crystal, space group, case, lab value, functional, remark, calculated band gap [eV]
PdAu2Zn6, C2/m, -, -, HISS, -, 0.00
monoclinic ordered Cd0.75Hg0.25Se0.25Te0.75, No. 8, "(010) face, 6.8 Å film", -, PBEsol, -, 1.22
monoclinic Si2GeN4, No. 11, "(010) face, 5.9 Å film", -, HSE06, -, 2.91
tetragonal ordered In0.2Ga0.8As, No. 119, "(100) face, 6.1 Å film", "In0.2Ga0.8As (alloy, F-43m): band gap = 1.13 eV (film, 300 K, direct; epitaxial single crystal on (100) GaAs, n = 1e17-1e18 cm-3, electroreflectance)", PBEsol, doubtful: the gap is so narrow that the bands may be crossed or inverted, 0.06